Simulation summary

Q: What does r2SCAN meta-GGA give for ErSi on top of BeTe(001)?
A: The interface energy is -0.0346 J/m².

Q: What does r2SCAN meta-GGA give for Sr on top of Si(100)?
A: The interface energy is -0.511 J/m².

Task: estimate the r2SCAN meta-GGA result for C49-TiSi2 on top of GaP(110).
Answer: interface energy 0.892 J/m²

Task: estimate the r2SCAN meta-GGA result for Ti on top of ZnTe(001).
Answer: interface energy 0.163 J/m²

Task: estimate the r2SCAN meta-GGA result for ZrC on top of Cd2SeTe(001).
Answer: interface energy 0.838 J/m²

Task: estimate the r2SCAN meta-GGA result for NiSb on top of ZnTe(001).
Answer: interface energy 0.929 J/m²

Q: What does r2SCAN meta-GGA give for Mg on top of Si(110)?
A: The interface energy is 0.586 J/m².

Task: estimate the r2SCAN meta-GGA result for PtGe on top of SiGe(100).
Answer: interface energy 0.608 J/m²

Q: What does r2SCAN meta-GGA give for NiSi2 on top of BeTe(110)?
A: The interface energy is 1.07 J/m².

Task: estimate the r2SCAN meta-GGA result for Sc3Si5 on top of Si(100).
Answer: interface energy 0.934 J/m²

Q: What does r2SCAN meta-GGA give for TaSi2 on top of GaP(110)?
A: The interface energy is 1.54 J/m².

Task: estimate the r2SCAN meta-GGA result for Zr on top of CdSe(0001).
Answer: interface energy -0.925 J/m²

Task: estimate the r2SCAN meta-GGA result for Sc on top of AlP(001).
Answer: interface energy -1.68 J/m²

Q: What does r2SCAN meta-GGA give for Sc3Si5 on top of AlAs(001)?
A: The interface energy is 0.363 J/m².

Task: estimate the r2SCAN meta-GGA result for Cd on top of Si(100).
Answer: interface energy 0.853 J/m²

Task: estimate the r2SCAN meta-GGA result for ErAs on top of Si(111).
Answer: interface energy 0.242 J/m²

Q: What does r2SCAN meta-GGA give for TiAl on top of CdS(0001)?
A: The interface energy is -0.423 J/m².

Q: What does r2SCAN meta-GGA give for ErSi on top of Ge(100)?
A: The interface energy is -0.139 J/m².

Task: estimate the r2SCAN meta-GGA result for Zr3Si2 on top of Ge(110).
Answer: interface energy 0.627 J/m²

Q: What does r2SCAN meta-GGA give for Ga on top of GaP(100)?
A: The interface energy is 0.767 J/m².

Q: What does r2SCAN meta-GGA give for Ru on top of Cd2SeTe(110)?
A: The interface energy is 1.69 J/m².

Q: What does r2SCAN meta-GGA give for Au on top of Si(100)?
A: The interface energy is 0.428 J/m².

Task: estimate the r2SCAN meta-GGA result for Cu on top of AlSb(001).
Answer: interface energy 0.825 J/m²

Q: What does r2SCAN meta-GGA give for ZrN on top of Si(100)?
A: The interface energy is 1.99 J/m².